Computed values

[ωB97M-V//r2SCAN+rVV10 with a CCSD(T) cluster correction] β-Si3N4(0001) with 6.0 NH2 and 6.0 NH per nm², reaction N-H* + Si2H6 → N-SiH3* + SiH4 (first ligand exchange), 1.50 nm² cell (remark: not checked against measurements): pre-reaction adsorption energy, negative when bound = -0.42 eV, energy of the separated products relative to the separated reactants = -0.80 eV, E(adsorbed products) − E(separated reactants), before desorption = -1.06 eV, product desorption energy = 0.25 eV
[rev-vdW-DF2] CH3NCH2 + O → CH3NCH + OH reaction with all species adsorbed on W(110) (remark: this method missed its lab check): Ea relative to separately adsorbed reactants = 1.55 eV
[r²SCAN] amorphous InGaZnO4 cooled from the melt at 3 K/ps, O atom (bonded to 2 In and 1 Zn; 2.93 Å from the defect) at an O vacancy (charge 0; the missing O was bonded to 1 In, 1 Ga and 2 Zn; nearest metals In at 1.5 Å, Ga at 1.8 Å, Zn at 2.2 Å, Zn at 2.7 Å and Ga at 3.5 Å) (remark: not checked against measurements; a learned potential made the glass; includes a lasting rearrangement of the glass; with the core hole its sign may differ): O 1s binding energy shift in the initial-state approximation, relative to the O mean in the pristine film = -0.55 eV, initial-state O 1s core-level binding energy shift relative to the same atom in the defect-free structure = 0.26 eV
[r2SCAN-D4//PBE0-D3(BJ)] the gas-phase reaction TaCl2(NMe2)3 → TaCl(NMe2)3 + Cl: bond dissociation enthalpy at 298 K = 415.2 kJ/mol